Computed values

1. wurtzite GaN (P6$_{3}$mc, #186), germanium on the nitrogen site, charge 0, spin 1/2, about C1 symmetry, nucleus: Ga with 3 N at 1.93 to 1.96 Å and 1 Ge at 2.26 Å, 2.26 Å from the atom with the most spin: DFT-HSE06 (remark: the isotropic part lacks core polarization) isotropic ⁶⁹Ga hyperfine coupling a 31.6 MHz, axial ⁶⁹Ga hyperfine coupling b (A∥ = a + 2b) 15.5 MHz